Computed values

a free-standing (101) film of 8 cation layers cut from polar orthorhombic (Pca21) ZrO2, polar axis c, with 3 × (O replaced by 2 F) on each face per 37 Å² cell by r²SCAN+rVV10 (remark: not checked against measurements; it may have no barrier to the lower form; only metastable) -> mean cation–anion bond length in cation layer 7 (numbered from the positively polarized face) 2.138 angstrom, mean cation–anion bond length in cation layer 8 (numbered from the positively polarized face) 2.066 angstrom
CH₃C(CH₂)NH₂* on Al/Ni-terminated NiAl(110) by r²SCAN+rVV10//rev-vdW-DF2 (remark: the same calculation in rev-vdW-DF2 missed its lab check) -> adsorption energy E_ads (negative = bound) -1.00 eV, reaction energy to form it from the gases CH₄, NH₃ and H₂ 2.64 eV